According to GGA-PBEsol, titanium iron ruthenium silicide (Ti3Fe5RuSi3) [Imm2] has a V/N of 12 A^3/atom.
According to GGA-PBEsol, the Ta-Ti-Tl compound Ta3Ti2Tl3 [Amm2] has a V/N of 19 A^3/atom.
According to GGA-PBEsol, Ge5SeS5 [P1] has a V/N of 20 A^3/atom.
According to MACE-MPA-0 (machine-learned potential), CoTi2S4 [C2/m] has a V/N of 16 A^3/atom.
At the HSE level, titanium chromium copper telluride (Ti2Cr2CuTe8) [Imm2] shows a V/N of 27 A^3/atom.
According to r2SCAN+rVV10, the Ba-Ni compound BaNi3 [R-3m] has a V/N of 19 A^3/atom.
At the PET-OMAD-S (machine-learned potential) level, gold gallium antimonide (Au8Ga2Sb) [C2/m] shows a V/N of 18 A^3/atom.
According to Stillinger-Weber (force field), ordered Cd0.4Zn0.6S0.6Se0.4 [R3m] has a V/N of 23 A^3/atom.
According to PET-OMat-S (machine-learned potential), niobium boride (Nb3B2) [P4/mbm] has a V/N of 13 A^3/atom.
According to HSE, ordered Hf0.5Ti0.5Zr2Ga2 [P4/m] has a V/N of 19 A^3/atom.
According to GGA-PBEsol, zirconium tantalum aluminum carbide (ZrTa7Al4C4) [Cm] has a V/N of 14 A^3/atom.
According to SevenNet-0 (machine-learned potential), ordered Ta0.5Nb0.5Fe3 [P4/mmm] has a V/N of 13 A^3/atom.